OFR2 run on Ni2Co3RuSi4 [P2/m] finished: density of states within about 0.4 eV of the Fermi energy = 0.651 states/eV per atom
DFT-PBEsol run on Mo2WPt6Cu3 [Cmmm], biaxially strained by +1% in the (001) plane finished: density of states within about 0.4 eV of the Fermi energy = 0.544 states/eV per atom, strain energy = 2.911 meV atom⁻¹, mean in-plane normal stress in the tension-positive convention = 3.049 GPa
HSE03+SOC run on NbW3Ni4Ge4 [Pm], biaxially strained by +1.5% in the (001) plane finished: density of states within about 0.4 eV of the Fermi energy = 0.327 states/eV per atom
SCAN+rVV10 run on Cs2NaRuC6N6 [Fm-3m] finished: density of states within about 0.4 eV of the Fermi energy = 0.270 states/eV per atom, degree of spin polarisation around E_F = -87.61 %, maximum atom-resolved spin moment = 0.695 μB